DFT-r2SCAN run on Ca2IrPtZn (Imm2) finished: unscreened Drude plasma energy = 4.20 eV, smallest principal Drude plasma energy ħω_p = 3.46 eV, lowest plasmon energy ħω_pl = 11.14 eV, plasmonic figure of merit −ε′/ε″ at 633 nm = 0.01, percentage of solar radiation absorbed by an opaque slab = 50 %, T_lum (film thickness 10 nm) = 34 %
DFT-r2SCAN run on hexagonal Sr6FeN5 (P6_3/mcm) finished: spacing between the uppermost valence band and the next one of like spin = 0.03 eV
DFT-r2SCAN run on orthorhombic Ca3Zn8In3 (Immm) finished: shortest Zn–Zn bond length = 2.53 Å, closest Zn–In contact distance = 2.68 Å, closest Ca–Zn contact distance = 3.08 Å
DFT-r2SCAN run on Y2Pt3CuGa4 (P-4m2) finished: absorption cross section per particle volume (C_abs/V) for a small sphere immersed in water, 400 to 700 nm = 26 μm²/μm³, absorption cross section per particle volume (C_abs/V) for a small sphere immersed in water, 700 to 1350 nm = 4.6 μm²/μm³
DFT-r2SCAN run on SrAu2F8 (Pnnm) finished: splitting of the top two valence bands = 0.00 eV
r²SCAN+rVV10 run on tetragonal LiTlPo (P4/nmm) finished: theoretical lowest direct energy gap with spin–orbit effects = 1.01 eV
r²SCAN+rVV10 run on triclinic C17H12ClNO (P-1) finished: K_0 = 12 GPa
DFT-r2SCAN run on Ca3(AsO4)2 (C2/m) finished: density of states effective mass for electrons = 0.51 m_0, effective density of states for electrons at T = 300 K = 9.2e+18 cm⁻³, energy separation to the next conduction band = 1.63 eV, valence-band hole effective mass = 3.7 m_0, hole DOS effective mass = 9.0 m_0, valence-band effective DOS at 300 K = 6.7e+20 cm⁻³
r²SCAN+rVV10 run on cubic In7Cl9 (Pa-3) finished: E_above_hull = 0.0 meV atom⁻¹, cohesive energy (E_coh) = 3.03 eV atom⁻¹, crystal density = 4.26 g/cm³
DFT-r2SCAN run on hexagonal RaGeTeO6 (P-6c2) finished: theoretical E_gap = 3.63 eV
DFT-r2SCAN run on orthorhombic La2Pt9Al16 (Immm) finished: imaginary dielectric function ε_2 (interband only) at 0.5 eV = 62, imaginary dielectric function ε_2 (interband only) at 0.75 eV = 42, imaginary dielectric function ε_2 (interband only) at 1 eV = 33, imaginary dielectric function ε_2 (interband only) at 1.25 eV = 23, imaginary dielectric function ε_2 (interband only) at 1.5 eV = 19, imaginary dielectric function ε_2 (interband only) at 2 eV = 16
DFT-r2SCAN run on tetragonal Ca2AuZn4Si3 (P-4m2) finished: density of states at the Fermi energy including spin-orbit interaction = 0.23 per eV per atom
DFT-r2SCAN run on monoclinic Cu3Sn4 (C2/m) finished: electronic density of states at the Fermi level N(E_F) = 0.33 per eV per atom
DFT-r2SCAN run on Ta2MoCo (Fm-3m) finished: mean Ta Bader volume = 15.0 Å^3, mean Mo Bader volume = 18.2 Å^3, mean Co Bader volume = 14.2 Å^3
DFT-r2SCAN run on tetragonal LaPtIn3 (I4mm) finished: closest Pt–In contact distance = 2.60 Å, closest La–In contact distance = 3.46 Å
DFT-r2SCAN run on orthorhombic HoCdRhO4 (Imma) finished: shear modulus = 35.5 GPa, modulus of elasticity in tension = 98.0 GPa, Poisson ratio = 0.38, crystal density = 7.85 g/cm³, bulk modulus = 129 GPa, universal anisotropy index A^U = 1.4
DFT-r2SCAN run on BaY2In2 (P4/mbm) finished: magnetic polarization J = 0.042 T, spin polarization at the Fermi level = 16 %
DFT-r2SCAN run on monoclinic Mg8Ni2Ir (C2/m) finished: density of states at the Fermi energy including spin-orbit interaction = 0.38 per eV per atom, cohesion energy calculated with SO coupling = 2.77 eV atom⁻¹
r²SCAN+U+rVV10 run on trigonal Rb3Hg2NiCl9 (P-3m1) finished: electron occupation of the 3p subshell per chlorine atom = 5.7, band center ε_3p − E_VBM of occupied Cl states = -1.91 eV
DFT-r2SCAN run on rhombohedral CuInO3 (R3m) finished: cell volume per atom = 11.3 Å³ per atom
DFT-r2SCAN run on orthorhombic Rb2BiMoO4(PO4) (Ibca) finished: E_above_hull = 0.0 meV atom⁻¹, cohesive energy (E_coh) = 4.94 eV atom⁻¹, crystal density = 4.63 g/cm³, formation energy with SOC = -2.166 eV atom⁻¹
DFT-r2SCAN run on orthorhombic ScNbNi2Sn2 (Pmn2_1) finished: electric field gradient (EFG) V_zz at scandium nuclei = 1.01 ×10²¹ V/m², EFG asymmetry parameter η at the Sc site = 0.20, Sc NQCC (absolute value) = 5.40 MHz, highest pure quadrupole resonance frequency of scandium = 1.15 MHz, electric field gradient (EFG) V_zz at niobium nuclei = -2.20 ×10²¹ V/m², EFG asymmetry parameter η at the Nb site = 0.29
r²SCAN+SOC run on monoclinic Rb2CeCl4F2 (C2/m) finished: magnitude of the valence-band spin splitting = 0.00 meV, valence-band spin-splitting coefficient α = 0.00 eV Å, energy separation of the spin-split conduction bands = 0.00 meV, spin-splitting parameter α of the conduction band = 0.00 eV Å
DFT-r2SCAN run on TaPd5 (C2/m) finished: shear modulus = 69.8 GPa, modulus of elasticity in tension = 189 GPa, Poisson ratio = 0.35, crystal density = 13.1 g/cm³, bulk modulus = 212 GPa, universal anisotropy index A^U = 1.5
DFT-r2SCAN run on orthorhombic TaGa2 (Cmcm) finished: density of states at the Fermi energy including spin-orbit interaction = 0.32 per eV per atom
DFT-r2SCAN run on Sr2CaPd2 (P4/mbm) finished: shortest Pd–Pd bond length = 2.84 Å, closest Ca–Pd contact distance = 3.17 Å, closest Sr–Pd contact distance = 3.23 Å
r²SCAN+rVV10 run on monoclinic MgGeSe3 (P2_1/m) finished: hole effective mass along b = 0.31 m_0, effective hole mass m_h parallel to [10−1] = 8.1 m_0, hole mass along an axis tilted 29° from [101] = 11 m_0
DFT-r2SCAN run on monoclinic IrCuZn (C2/m) (remark: metallic, and in good metals electrons carry most of the heat) finished: Pugh's ratio B/G = 3.06, speed of longitudinal sound waves = 4.54 km s⁻¹, transverse sound velocity = 2.17 km s⁻¹, mean acoustic wave velocity = 2.44 km s⁻¹, T_Debye = 308 K, minimum phonon thermal conductivity = 0.89 W/(m K)
DFT-r2SCAN run on monoclinic Sr2Ag2Sn3 (C2/m) finished: mean Sr Bader volume = 21.1 Å^3, mean Ag Bader volume = 26.6 Å^3, mean Sn Bader volume = 32.1 Å^3
DFT-r2SCAN run on Cr3CoIr4 (I4/mmm) finished: mean net atomic charge of Cr from Bader analysis = 0.98 e, mean net atomic charge of Co from Bader analysis = 0.33 e, mean net atomic charge of Ir from Bader analysis = -0.82 e
DFT-r2SCAN run on tetragonal V2Rh9Al (P4/mmm) finished: imaginary dielectric function ε_2 (interband only) at 3 eV = 20, imaginary dielectric function ε_2 (interband only) at 5 eV = 6.1
r²SCAN+rVV10 run on Rb2YPuS4 (P2/m) finished: spin splitting between the valence band edges = 1.66 eV, conduction band edge splitting ΔE_c between spin channels = 0.64 eV